{"compound": "CaIn6Bi", "space_group": "Cmmm", "method": "r2SCAN", "D(EF) [per eV per atom]": 0.50}
{"compound": "Y3Zr3RuBi2", "space_group": "P-62m", "method": "r²SCAN+rVV10", "D(EF) [per eV per atom]": 0.80}
{"compound": "Ce3Sn5", "space_group": "Cmcm", "method": "r2SCAN", "D(EF) [per eV per atom]": 0.82}
{"compound": "Ba2Pt2Cu", "space_group": "Immm", "method": "r2SCAN", "D(EF) [per eV per atom]": 0.33}
{"compound": "La2NiRhO6", "space_group": "C2/m", "method": "r²SCAN+U", "D(EF) [per eV per atom]": 0.078}
{"compound": "Mg3PdAg2", "space_group": "P-3m1", "method": "r2SCAN", "D(EF) [per eV per atom]": 0.32}
{"compound": "La2Rh4SnSb3", "space_group": "P-4m2", "method": "r2SCAN", "D(EF) [per eV per atom]": 0.52}
{"compound": "YCo5P2", "space_group": "Immm", "method": "r2SCAN", "D(EF) [per eV per atom]": 0.53}
{"compound": "La6CuGa5", "space_group": "Cmmm", "method": "r2SCAN", "D(EF) [per eV per atom]": 0.88}
{"compound": "Ta4WRh", "space_group": "P4/mmm", "method": "r2SCAN", "D(EF) [per eV per atom]": 0.60}
{"compound": "WFe4Ru", "space_group": "F-43m", "method": "r2SCAN", "D(EF) [per eV per atom]": 1.03}
{"compound": "Sc6Pt2C", "space_group": "P21/c", "method": "r2SCAN", "D(EF) [per eV per atom]": 0.88}